Computed values

hydroxylated α-cristobalite SiO2(101) with 4.9 single silanols per nm², reaction O-H* + V(NMe2)4 → O-V(NMe2)3* + HNMe2 (first ligand exchange), 1.63 nm² cell; r2SCAN+rVV10 (remark: not checked against measurements); energy of adsorption before reaction, with negative values for bound states: -0.98 eV; reaction energy ΔE, separated reactants → separated products: -1.00 eV; reaction energy for the lowest-energy site found, between separated reactants and separated products: -1.29 eV; reaction energy from separated reactants to adsorbed products, before desorption: -1.30 eV; ΔE_des of the gaseous product: 0.30 eV